At the r²SCAN level, Ru_Al substitutional defect at the θ-CuAl2 (211) twin interface (1.36 at/nm² of solute) (remark: not checked against measurements; may include another fault beside the boundary) shows a most-stable-site segregation energy, bulk CuAl2 same-site reference, negative when bound of -1.12 eV.